First-principles data

optB88-vdW run on TiAgAl (P63/mmc, no. 194) finished: incompressibility = 111 GPa
HSE06 run on Al7As4Sb3 (R3, no. 146) finished: computed min. direct gap = 2.403 eV, harmonic average of the effective mass of holes over crystal directions = 0.239 m_0
HISS run on ScIrFeB2 (I-4m2, no. 119) finished: volume = 11.5 Å³ per atom
r2SCAN-L run on BaAg2GeSSe3 (Cm, no. 8) finished: volume = 26.2 Å³ per atom